DFT results

Calculations on O-covered Ir(111) at a coverage of 15.7 O atoms/nm², starting from the clean surface (in-plane supercell area: 0.76 nm2) with r²SCAN+rVV10 (remark: a rebuilt layer, which a real surface needn't reach; from a provisional projection) yield a mean O-Ir ICOHP (added O bonded to 3 Ir) of -3.42 eV and a mean O-Ir bond order ICOBI (added O bonded to 3 Ir) of 0.42.